Calculated properties

According to r2SCAN meta-GGA, La6CrO12 in R-3 has a volume of 16 Å³/atom.
At the r2SCAN + SOC level, Mg$_3$PdO$_2$(BO$_3$)$_2$ in C2/m shows a valence spin splitting of 0.00 meV, a valence spin splitting coefficient α of 0.00 eV Å, a conduction spin splitting of 0.00 meV and a conduction spin splitting coefficient α of 0.00 eV Å.
At the r2SCAN meta-GGA level, lanthanum tantalate (LaTaO$_4$) in P2$_1$/c shows a cohesive energy with spin-orbit coupling of 7.20 eV/atom.
According to r2SCAN meta-GGA, VWAl in Cmcm has a field gradient Vzz (Al) of -2.35 ×10²¹ V/m², a field gradient's asymmetry (Al) of 0.30, a quadrupole coupling size (Al) of 8.32 MHz and a highest NQR line (Al) of 2.45 MHz.
According to r2SCAN+rVV10, Mg$_4$In$_3$Bi$_4$ in Immm has a mean Bader basin volume (Mg) of 8.5 Å³, a mean Bader basin volume (In) of 30.5 Å³ and a mean Bader basin volume (Bi) of 45.4 Å³.
According to r2SCAN+rVV10, BaAlPbH in P3m1 has a field gradient Vzz (Ba) of 3.74 ×10²¹ V/m², a field gradient's asymmetry (Ba) of 0.00, a quadrupole coupling size (Ba) of 21.3 MHz, a highest NQR line (Ba) of 10.7 MHz, a field gradient Vzz (Al) of 0.154 ×10²¹ V/m² and a field gradient's asymmetry (Al) of 0.00.
At the r2SCAN meta-GGA level, Ti$_6$Mn$_5$Pt in Immm shows a volume of 14 Å³/atom.
According to r2SCAN+rVV10, RbLuSe$_2$ in P6$_3$/mmc has a mean electron mass of 0.50 m_e.
According to r2SCAN meta-GGA, BaSm$_2$Sc$_2$O$_7$ in P4$_2$/mnm (remark: 4f levels left out) has a gap slope with pressure of 12.1 meV/GPa, a theoretical gap slope with log volume of -1.80 eV, a theoretical least direct gap slope with log volume of -2.04 eV and a hydrostatic bulk modulus of 149 GPa.
At the r2SCAN meta-GGA level, Ca$_2$PaN$_3$ in Immm shows a field gradient Vzz (Ca) of -2.24 ×10²¹ V/m², a field gradient's asymmetry (Ca) of 0.41, a quadrupole coupling size (Ca) of 2.21 MHz, a highest NQR line (Ca) of 0.465 MHz, a field gradient Vzz (Pa) of -44.5 ×10²¹ V/m² and a field gradient's asymmetry (Pa) of 0.38.
At the r2SCAN meta-GGA level, HfAg$_5$ in C2/m shows a nearest neighbours (Ag–Ag) of 2.84 Å and a nearest neighbours (Hf–Ag) of 2.89 Å.
At the r2SCAN+U shifted to the HSE06 gap level, K$_2$MnSn$_3$O$_8$ in R3m shows a refractive index at 589 nm (across c) of 1.81 and a refractive index at 589 nm (along c) of 1.70.